SF6 adsorbed on Si0.5Ge0.5(100)-(2×1), with one Cl on each dimer atom, coverage 0.82 per nm², intact; r²SCAN+rVV10 (remark: one random arrangement of the alloy); minimum non-bonding separation of adsorbate F from surface Cl: 3.19 Å; largest adsorption-induced change in S-F bond length: -0.003 Å